DFT results

Crystal  Space group  Case  Method  Remark  Result  experiment
EuVO4  I41/amd  -  DFT-PBE  -  magnetic moment per atom 1.00 μB per atom  -
Ca$_{12}$Al$_{14}$O$_{33}$  I$\bar{4}$, #82  single point on the r2SCAN geometry  G0W0 and the Bethe-Salpeter equation, for the lowest exciton, which may be dark or indirect  -  calculated E$_{g}$,opt 3.36 eV  Ca12Al14O33 (C12A7, I-43d): band gap = 7.0 eV
double perovskite Ca$_{2}$AlNbO$_{6}$  -  -  B3LYP  -  calculated E$_{g}$ (direct) 5.49 eV  -
rutile ZnF$_{2}$  P4$_{2}$/mnm, #136  -  DFT (LDA)  the highest of several in any direction  LO(Γ) frequency 517 cm-1  -